Ga4YMg2(001) slab in C2/c, monoclinic, slab thickness = 5.7 Å | hybrid DFT (HSE06) | DOS near EF (about ±0.2 eV) 0.292 states/eV per atom
purple plague (AuAl2) in Fm-3m | DFT (r2SCAN) | DOS near EF (about ±0.2 eV) 0.294 states/eV per atom | average electron speed at the Fermi level 11.25 10⁵ m/s
Nb2TaGe6(001) slab in C222, orthorhombic, slab thickness = 13.5 Å | DFT (r2SCAN) | DOS near EF (about ±0.2 eV) 0.620 states/eV per atom
Ni3CuAl2 in P4/mmm, (110) surface, 8.2 Å film | HISS | DOS near EF (about ±0.2 eV) 0.364 states/eV per atom
Zn2Ag2Ca in I4/mmm, tetragonal | DFT (LDA) | DOS near EF (about ±0.2 eV) 0.438 states/eV per atom
NbZr3HfN5(110) slab in I4mm, tetragonal, slab thickness = 9.0 Å | DFT (r2SCAN) (remark: doubtful: the cells may differ in a second way, such as a distortion that only some of them made, so their differences needn't come from the stated change) | DOS near EF (about ±0.2 eV) 0.249 states/eV per atom
PtIrGe2(001) slab in P21/m, monoclinic, slab thickness = 12.4 Å | BEEF-vdW | DOS near EF (about ±0.2 eV) 0.391 states/eV per atom
Pt3RhNb, (001)-oriented film, ~8 Å slab cut parallel to the {110} planes of the tetragonal parent structure | hybrid DFT (HSE06) | DOS near EF (about ±0.2 eV) 0.506 states/eV per atom
AlGa2Ni3(110) slab in P4/mmm, tetragonal, slab thickness = 4.0 Å | DFT (r2SCAN) (remark: doubtful) | DOS near EF (about ±0.2 eV) 0.617 states/eV per atom
ZnAuPdSc in F-43m, cubic | DFT (r2SCAN) | DOS near EF (about ±0.2 eV) 0.446 states/eV per atom | average electron speed at the Fermi level 7.358 10⁵ m/s
Ta2Nb in I4/mmm | DFT (r2SCAN) | DOS near EF (about ±0.2 eV) 1.357 states/eV per atom | average electron speed at the Fermi level 5.003 10⁵ m/s
TiPt2Zn2 in C2/m, (100) surface, 9.2 Å film | vdW-DF-C09 | DOS near EF (about ±0.2 eV) 0.715 states/eV per atom
Ga4NiTi5 in P4/mmm, tetragonal | hybrid DFT (HSE06) | DOS near EF (about ±0.2 eV) 0.564 states/eV per atom
Zn2CuRu, (110)-oriented film, thickness of about 8 Å, with substitution of the outermost Cu by Ag | DFT (r2SCAN) | DOS near EF (about ±0.2 eV) 0.473 states/eV per atom
NiCo3(100) slab in Pmmn, orthorhombic, slab thickness = 11.9 Å | r2SCAN+rVV10 | DOS near EF (about ±0.2 eV) 0.736 states/eV per atom | DOS spin polarization near EF -60.21 % | maximum site-projected spin moment 1.983 Bohr magnetons
Ti2CrCN2 in Immm | DFT (r2SCAN) | DOS near EF (about ±0.2 eV) 0.216 states/eV per atom | DOS spin polarization near EF -35.12 % | maximum site-projected spin moment 2.312 Bohr magnetons